When an isolated slab with 6 metal-atom layers built from bulk ferroelectric Pca21 HfO₂ in the (001) orientation (polar axis c, with 3 H2O taken up on each face and 1 × (H⁺ taken off on the positive face and H⁺ added on the negative face) per 26 Å² cell) is calculated with one-shot HSE06 on r2SCAN+rVV10 orbitals and geometries (remark: not checked against measurements; some molecules are loosely bound and turn easily; sensitive to the arrangement of H; the k-mesh can miss a band edge), the EA (bulk band edge, positive polar face) is 0.88 eV and the electron affinity (EA) based on the bulk conduction band edge, on the face with negative polarisation charge is -0.24 eV.
When an isolated slab with 8 metal-atom layers built from bulk ferroelectric Pca21 Hf₀.₅Zr₀.₅O₂ in the (110) orientation (polar axis c, Hf and Zr in alternate planes, with 3 × (O added as a peroxide) on each face per 37 Å² cell) is calculated with one-shot HSE06 on r2SCAN+rVV10 orbitals and geometries (remark: not checked against measurements; the k-mesh can miss a band edge), the bulk-based electron affinity of the surface with the higher vacuum level is 4.07 eV and the χ (bulk CBM, lower-E_vac side) is 3.66 eV.
When a free-standing ZrO₂ slab (parent phase: monoclinic P21/c, orientation: (100), cation layers: 6) (at -1.5% biaxial strain, bare) is calculated with r2SCAN+rVV10 (remark: not checked against measurements; the k-mesh can miss a band edge), the depth of the bulk conduction band minimum below the mean vacuum level of the two faces is 3.45 eV.